{"formula": "Mg2Cd3Se3Te2", "sg": "R3m", "case": "-1.5% biaxial strain in the (10-10) plane", "xc": "r2SCAN", "relative change in the (10-10) interplanar spacing [%]": 1.559}
{"formula": "Cs3K2AgSb2", "sg": "R-3m, no. 166", "case": "-1.2% (10-10) biaxial strain", "xc": "HSE06", "relative change in the (10-10) interplanar spacing [%]": 0.680}